Simulation summary

r²SCAN gives tetragonal VCuSn4 (P4/mcc) a Sn 5p orbital occupancy per atom of 2.6 and an occupied Sn 5p band center relative to the Fermi level of -3.48 eV.

r²SCAN gives Na2Cr2TaSe6 (C2/m) a Cr 3d orbital occupancy per atom of 4.7, a chromium 3d band centre (filled states only, valence band top at zero) of -2.88 eV, a Ta 5d orbital occupancy per atom of 3.6, a Se 4p orbital occupancy per atom of 4.7 and a selenium 4p band centre (filled states only, valence band top at zero) of -3.58 eV.

r²SCAN+rVV10 gives monoclinic Ca(NH3)(H5BN)2 (P2_1/c) a B 2p orbital occupancy per atom of 2.4, a boron 2p band centre (filled states only, valence band top at zero) of -2.73 eV, a N 2p orbital occupancy per atom of 4.4, a nitrogen 2p band centre (filled states only, valence band top at zero) of -4.12 eV, a H 1s orbital occupancy per atom of 0.7 and a hydrogen 1s band centre (filled states only, valence band top at zero) of -4.24 eV.

r²SCAN predicts that tetragonal Ba2Ag3In4Ga (P-4m2) has an In 5p orbital occupancy per atom of 2.4, an occupied In 5p band center relative to the Fermi level of -2.24 eV, a Ga 4s orbital occupancy per atom of 1.2, an occupied Ga 4s band center relative to the Fermi level of -6.13 eV, a Ga 4p orbital occupancy per atom of 2.4 and an occupied Ga 4p band center relative to the Fermi level of -2.78 eV.

r²SCAN predicts that monoclinic Hf3Cu4Zn2 (C2/m) has a Hf 5d orbital occupancy per atom of 3.5, an occupied Hf 5d band center relative to the Fermi level of -2.39 eV, a Cu 3d orbital occupancy per atom of 9.7, an occupied Cu 3d band center relative to the Fermi level of -3.47 eV, a Zn 3d orbital occupancy per atom of 9.9 and an occupied Zn 3d band center relative to the Fermi level of -7.55 eV.

r²SCAN+rVV10 predicts that orthorhombic Cs2CdCl3F (Immm) has a Cs 5p orbital occupancy per atom of 6.0, a cesium 5p band centre (filled states only, valence band top at zero) of -5.80 eV, a Cd 4d orbital occupancy per atom of 10, a cadmium 4d band centre (filled states only, valence band top at zero) of -5.96 eV, a Cl 3p orbital occupancy per atom of 5.7 and a chlorine 3p band centre (filled states only, valence band top at zero) of -0.87 eV.

r²SCAN predicts that hexagonal Ti4ZnAlC2 (P-6m2) has a Ti 3d orbital occupancy per atom of 2.8, an occupied Ti 3d band center relative to the Fermi level of -2.10 eV, a Zn 3d orbital occupancy per atom of 10, an occupied Zn 3d band center relative to the Fermi level of -6.79 eV, an Al 3p orbital occupancy per atom of 2.4 and an occupied Al 3p band center relative to the Fermi level of -2.47 eV.

r²SCAN predicts that Ti5Mn4Ga (P4/mmm) has a Ga 4p orbital occupancy per atom of 2.6 and an occupied Ga 4p band center relative to the Fermi level of -2.97 eV.

r²SCAN+rVV10 predicts that Li(N2H4)(BH4) (Cc) has a B 2p orbital occupancy per atom of 2.9, a boron 2p band centre (filled states only, valence band top at zero) of -1.32 eV, a N 2p orbital occupancy per atom of 3.9, a nitrogen 2p band centre (filled states only, valence band top at zero) of -3.93 eV, a H 1s orbital occupancy per atom of 0.7 and a hydrogen 1s band centre (filled states only, valence band top at zero) of -3.43 eV.

r²SCAN predicts that hexagonal YMgAl (P-62m) has an Y 4d orbital occupancy per atom of 2.2, an occupied Y 4d band center relative to the Fermi level of -1.69 eV, an Al 3p orbital occupancy per atom of 3.0 and an occupied Al 3p band center relative to the Fermi level of -1.83 eV.

r²SCAN predicts that tetragonal InRuSbO6 (P4_2nm) has a Sb 5s orbital occupancy per atom of 0.8, an antimony 5s band centre (filled states only, valence band top at zero) of -9.19 eV, a Sb 5p orbital occupancy per atom of 1.1, an antimony 5p band centre (filled states only, valence band top at zero) of -5.92 eV, an O 2p orbital occupancy per atom of 4.9 and an oxygen 2p band centre (filled states only, valence band top at zero) of -3.88 eV.

r²SCAN predicts that tetragonal Co2MnIn (P4/mmm) has a Co 3d orbital occupancy per atom of 7.9, an occupied Co 3d band center relative to the Fermi level of -1.56 eV, a Mn 3d orbital occupancy per atom of 5.7, an occupied Mn 3d band center relative to the Fermi level of -1.90 eV, an In 5s orbital occupancy per atom of 1.1 and an occupied In 5s band center relative to the Fermi level of -6.54 eV.